Simulation summary

According to DFT-LDA, the Hf-Ag compound Hf₂Ag in I4/mmm has a density of states within about 0.2 eV of the Fermi level of 0.428 states/eV per atom and a mean Fermi velocity of 4.705 10⁵ m/s.

According to HSE06 hybrid DFT, InAgSTe in P1 has a computed band gap of 0.78 eV.

According to r2SCAN meta-GGA, the Mg-Ag-Hg-Sn compound MgAgHgSn in F4̄3m has a density of states within about 0.2 eV of the Fermi level of 0.462 states/eV per atom and a mean Fermi velocity of 10.70 10⁵ m/s.

According to r2SCAN meta-GGA, the Ru-Ni-Al compound RuNiAl₂ in P4/mmm has a volume of 12.6 Å³ per atom.

At the DFT (PBE) level, the Sc-Cu compound ScCu₂ in I4/mmm (ε_biax = +0.8% in the (001) plane) shows a strain normal to the (001) plane of -0.712 %.

At the MEAM (force field) level, rock-salt TiN in Fm-3m (-1% biaxial strain in the (001) plane) (remark: without LO-TO splitting) shows a top optical phonon of 500 cm⁻¹.

At the DFT (PBEsol) level, a sheet of GaSe (+0.75% biaxial strain in its plane) shows a lowest optical phonon at the zone centre (negative if imaginary) of 50.29 cm⁻¹.

According to PBE+D3(BJ), delta-HAlO₂ in Pmn2₁ has a lowest optical phonon at the zone centre (negative if imaginary) of 277.2 cm⁻¹, a mean electronic relative permittivity of 3.188 and a long-wavelength refractive index (mean over directions) of 1.786. In the lab, HAlO2 (boehmite, Cmcm) shows a refractive index of 1.64 (at 589 nm, single listed index).